First-principles data

r²SCAN + spin-orbit coupling predicts that WCo2 in P63/mmc, hexagonal has a mL(W) with spins along the c direction of -0.020 μB. r²SCAN+rVV10 gives C6H3OP in Pnma an average partial charge on hydrogen by Bader partitioning of 0.25 e.